{"compound": "monoclinic HfO2", "space_group": "P21/c", "system": "tungsten–vacancy defect pair (W_Hf–v_O), charge 0, spin 1, on the O site with 4 Hf at a mean 2.20 Å, about C1 symmetry, nucleus: O with 1 W at 2.16 Å and 3 Hf at 2.17 to 2.20 Å, 2.16 Å from the atom with the most spin", "method": "hybrid DFT (HSE06)", "isotropic part of the ¹⁷O hyperfine tensor [MHz]": 1.90, "electron–nuclear dipolar coupling constant T for ¹⁷O (A∥ = A_iso + 2T) [MHz]": 2.47, "e²qQ/h for ¹⁷O [MHz]": -1.88, "EFG asymmetry parameter η": 0.33, "Voronoi atomic spin population ρ [electrons]": 0.059, "integrated s spin density inside the atomic PAW sphere [electrons]": -0.001}